NpMn₂ intermetallic [Fd3̄m, no. 227] | r2SCAN (remark: the magnetic order is undecided) | net magnetic moment: 0.6 μB/atom; vs measured: saturation moment per atom = 0.133 μB (Laves phase, polycrystal, 5 K, extrapolated to saturation)
Li4Mn2As3 [Imm2] | r2SCAN | net magnetic moment: 1.0 μB/atom